Simulation summary

According to DFT-r2SCAN, a neutral vacant Ag site (Va_Ag) in AgRuSc4 in P4/mmm, tetragonal (24-atom cell) has an average displacement of first-nearest-neighbor atoms away from the defect site of -0.046 Å and a displacement d_max of the most displaced host atom of 0.074 Å.

At the DFT-HSE06 level, a Pb dopant on a Ta site (Pb_Ta) in D022 Pd3Ta in I4/mmm, tetragonal (1 in 9) shows a D(E) averaged from about 0.4 eV below to about 0.4 eV above E_F of 0.292 states/eV per atom.

According to DFT-r2SCAN, a (100)-oriented surface of AlCsH2 in Cmcm, orthorhombic (8.9 Å film) has an electron affinity of 2.0 eV.

According to DFT-r2SCAN, a neutral vacant Cd site (Va_Cd) (site 1 of 3) in ZnCd5S3Se3 in R3, rhombohedral (24-atom cell) (remark: doubtful: the moment doesn't fit the electron count, so bands are partly filled on this k-mesh) has a net spin magnetization integrated over the cell of 1.426 μB and a largest on-site spin moment of 0.279 μB.

According to DFT-r2SCAN, Ni4Zr3Ge2Si2 in Immm, orthorhombic has a ΔE_f of -0.9 eV per atom.

At the DFT-HSE06 level, the (110) surface of W4Rh5Zn in P4/mmm (5.8 Å film) shows a D(E) averaged from about 0.2 eV below to about 0.2 eV above E_F of 0.619 states/eV per atom.

At the r2SCAN+SOC level, a neutral H interstitial (H_i) in GaTi in P-1, triclinic (32-atom cell) shows a D(E) averaged from about 0.4 eV below to about 0.4 eV above E_F of 0.671 states/eV per atom.

According to DFT-PBEsol, Al8Pt2RhCo3 in Cm, monoclinic has a ΔE_f of -0.7 eV per atom.